Computed values

Crystal & Symmetry & Case & Method & Remark & ⁹¹Zr Fermi contact term A$_{iso}$ [MHz] \\
\hline
HfZrO4 & Pc & W on Hf's site next to a vacancy of Hf, polar orthorhombic phase, Hf and Zr in alternate (001) planes, charge -1, spin 1/2, about C1 symmetry, nucleus: Zr with 7 O at 2.03 to 2.30 Å, 4.17 Å from the atom with the most spin & HSE06 hybrid DFT & this charge is never the stable one; the isotropic part is numerically unsure by about 3 MHz; the isotropic part lacks core polarization & -15.0 \\
monoclinic ZrO2 & P21/c & Mg on Zr's site next to N on O's site, charge 0, spin 1/2, on the O site with 3 Zr at a mean 2.09 Å, about C1 symmetry, nucleus: Zr with 6 O at 2.11 to 2.22 Å and 1 N at 2.24 Å, 2.24 Å from the atom with the most spin & DD-PBE0 on HSE06 geometries & the isotropic part is numerically unsure by about 3 MHz; the isotropic part lacks core polarization & 14.4 \\